First-principles data

With HSE, we obtain for a defect pair of indium on the hafnium site and a fluorine interstitial defect in monoclinic hafnium oxide (remark: In_Hf–F_i can rearrange into a lower defect) a metastable charge-state transition level (−/2−) referenced to the VBM of 1.74 eV and a metastable charge-state transition level (−/2−) under the CBM of 3.95 eV.